[PBEsol] rhombohedral Y2Rh3Zn (space group No. 166): resistivity times mean free path, ρλ (in the basal plane) = 14.45 10⁻¹⁶ Ω m², resistivity times mean free path, ρλ (along c) = 11.48 10⁻¹⁶ Ω m², Poisson's ratio (Hill average) = 0.345, longitudinal speed of sound in a polycrystal = 4.891 km/s, transverse speed of sound in a polycrystal = 2.378 km/s, elastic Debye temperature = 308.2 K